Calculated properties

PBE+D3(BJ) run on PdTaNbS6 (Cm), neutral interstitial Nb (Nb(i)), simulation box of 27 atoms finished: largest shift of a host atom = 0.126 Å
PBE+D3(BJ) run on ordered In0.5Ga0.5Se (R3m), neutral interstitial H (H(i)), simulation box of 28 atoms finished: largest shift of a host atom = 0.569 Å
DFT-PBEsol run on Pt2Sn3 (P63/mmc), neutral B interstitial, 30-atom cell finished: largest shift of a host atom = 0.577 Å
DFT (r2SCAN) run on TaNbCN (R3m), neutral O interstitial, 28-atom cell finished: largest shift of a host atom = 0.349 Å
DFT-PBEsol run on La2NCl3 (Ibam), neutral interstitial N (N(i)), simulation box of 24 atoms finished: largest shift of a host atom = 1.135 Å
DFT-PBE run on ordered Hf0.25Zr0.75O2 (Pmm2), neutral O vacancy (VO) (site 2 of 6), simulation box of 24 atoms finished: largest shift of a host atom = 0.107 Å
DFT (LDA) run on zinc-blende SiGe (F-43m), neutral H interstitial, 32-atom cell finished: largest shift of a host atom = 0.494 Å
DFT-PBEsol run on 2H-CuInO2, neutral interstitial H (H(i)), simulation box of 32 atoms finished: largest shift of a host atom = 0.176 Å
DFT-PBE run on WC-type NbN, neutral interstitial B (B(i)), -0.8% biaxial strain in the (0001) plane, 36-atom supercell finished: largest shift of a host atom = 0.081 Å
rev-vdW-DF2 run on WMo3Se2Te6 (Pmm2), neutral interstitial Te (Te(i)), simulation box of 24 atoms finished: largest shift of a host atom = 2.838 Å
DFT-PBE run on Al, neutral interstitial Al (Al(i)), simulation box of 27 atoms finished: largest shift of a host atom = 1.127 Å
DFT-PBE run on HfZr2N3 (P-3m1), neutral interstitial N (N(i)), simulation box of 24 atoms finished: largest shift of a host atom = 0.323 Å
DFT-PBE run on Se (P3121), neutral interstitial Se (Se(i)), -0.8% biaxial strain in the (0001) plane, 27-atom supercell finished: largest shift of a host atom = 1.104 Å
DFT (r2SCAN) run on Mg3ZnSiGeO8 (P3m1), neutral O vacancy (VO) (site 3 of 4), simulation box of 28 atoms finished: largest shift of a host atom = 0.140 Å
DFT-PBE run on CdZnS2 (R3m), neutral Li interstitial, 28-atom cell finished: largest shift of a host atom = 0.119 Å
DFT (r2SCAN) run on IrCuAl4 (R-3m), neutral H interstitial, 24-atom cell finished: largest shift of a host atom = 0.104 Å
r2SCAN+D3(BJ) run on TeSe (P2), neutral Cu interstitial, 24-atom cell finished: largest shift of a host atom = 0.396 Å
DFT-PBEsol run on MAX-phase Mo2GaC, neutral interstitial O (O(i)), simulation box of 32 atoms finished: largest shift of a host atom = 0.174 Å
rVV10 run on ReAg2Cl6 (R-3), neutral O interstitial, 36-atom cell (remark: not the ground state) finished: largest shift of a host atom = 1.221 Å
DFT-PBEsol run on ordered Hf0.5Ti0.5O2 (P21), neutral interstitial O (O(i)), simulation box of 24 atoms finished: largest shift of a host atom = 0.603 Å
DFT-PBEsol run on CuPt-ordered InP0.5As0.5, neutral interstitial P (P(i)), simulation box of 28 atoms finished: largest shift of a host atom = 1.155 Å
DFT (r2SCAN) run on lautite (CuAsS) (Pnma), neutral interstitial S (S(i)), simulation box of 24 atoms finished: largest shift of a host atom = 1.059 Å
DFT (r2SCAN) run on polar orthorhombic ZrO2, neutral interstitial O (O(i)), simulation box of 24 atoms finished: largest shift of a host atom = 0.635 Å
PBE+D3(BJ) run on InTe (P-6m2), neutral interstitial Cu (Cu(i)), simulation box of 32 atoms finished: largest shift of a host atom = 0.377 Å
PBE+D3(BJ) run on Sn3GeS2Se6 (P-3m1), neutral interstitial H (H(i)), simulation box of 36 atoms finished: largest shift of a host atom = 0.223 Å
DFT (LDA) run on beta-Si3N4, neutral interstitial Li (Li(i)), simulation box of 28 atoms finished: largest shift of a host atom = 0.067 Å
DFT-PBEsol run on LiGaTe2 (P-4m2), neutral interstitial Te (Te(i)), simulation box of 32 atoms finished: largest shift of a host atom = 1.453 Å
DFT (r2SCAN) run on Zr2CSn MAX phase, neutral interstitial C (C(i)), simulation box of 32 atoms finished: largest shift of a host atom = 0.649 Å
DFT-PBEsol run on InBAlAs3 (Imm2), neutral interstitial Al (Al(i)), simulation box of 30 atoms finished: largest shift of a host atom = 1.387 Å
DFT (LDA) run on MgTe (F-43m), neutral Cu interstitial, 32-atom cell finished: largest shift of a host atom = 0.039 Å
DFT (r2SCAN) run on BiAs (R3m), neutral B interstitial, 32-atom cell finished: largest shift of a host atom = 1.042 Å
DFT (r2SCAN) run on orthorhombic PtSi, neutral interstitial Si (Si(i)), simulation box of 32 atoms finished: largest shift of a host atom = 0.359 Å